First-principles data

compound  space group  case  theory  remark  result
cubic Cu7Co  Fm-3m  -  hybrid DFT (HSE06)  not the ground state  elastic modulus C44 81.72 GPa; largest on-site spin moment 2.050 μB; ν_H 0.306; longitudinal sound speed in the polycrystalline material 4.847 km/s; transverse wave speed c_T in a polycrystalline solid 2.563 km/s; Θ_D (elastic) 371.4 K
monoclinic rubidium hydrogen sulfide (RbHS)  P21/m  under biaxial strain of -0.75% in the (010) plane  DFT (r2SCAN)  -  ε_s 5.7